Computed values

With r2SCAN, we obtain for LaIr2SnSb [P4/nmm] a 5p orbital population per Sb atom (occupied states) of 3.3 and an occupied Sb 5p band center relative to the Fermi level of -4.54 eV.